Calculated properties

Cl/NH-terminated β-Si₃N₄(0001) (6.0 Cl nm⁻², 6.0 NH nm⁻²), reaction N-H* + HfCl4 → N-HfCl3* + HCl, 1.50 nm² supercell; r2SCAN+rVV10; Hf-N distance of the bond formed in the reaction, in the product geometry 2.32 Å
amorphous Si₂N₂O substrate exposing 1.7 NH₂, 3.4 OH and 3.4 NH sites per square nanometer, reaction N-H* + Hf(OtBu)4 → N-Hf(OtBu)3* + tBuOH (Hf(OtBu)4 = tetrakis(tert-butoxo)hafnium), 1.18 nm² supercell; r2SCAN+rVV10 (remark: its edge-sharing tetrahedra may be unusually reactive; one patch of a glass that a learned potential made; the slab has a lower form); Hf-N distance of the bond formed in the reaction, in the product geometry 2.05 Å
NH₂-terminated α-cristobalite SiO₂(101) (4.9 NH₂/nm²), reaction N-H* + HfCp(NMe2)3 → N-Hf(C5H5)(NMe2)2* + HNMe2 (HfCp(NMe2)3 = (cyclopentadienyl)tris(dimethylamido)hafnium), 1.63 nm² supercell; r2SCAN+rVV10 (remark: the slab has a lower form; the surface is metastable, as it has a lower form); Hf-N distance of the bond formed in the reaction, in the product geometry 2.06 Å
TiN(111) slab with NH groups filling all the positions that would continue the N sublattice, reaction N-H* + Hf(OtBu)4 → N-Hf(OtBu)3* + tBuOH (Hf(OtBu)4 = tetrakis(tert-butoxo)hafnium), 1.47 nm² supercell; r2SCAN+rVV10; Hf-N distance of the bond formed in the reaction, in the product geometry 2.32 Å